Crystal, Symmetry, System, Theory, Remark, Hole mass (harmonic mean over directions) [m_e]
CaMoO₄, I4₁/a, P = 16 GPa, DFT-LDA, doubtful, 2.190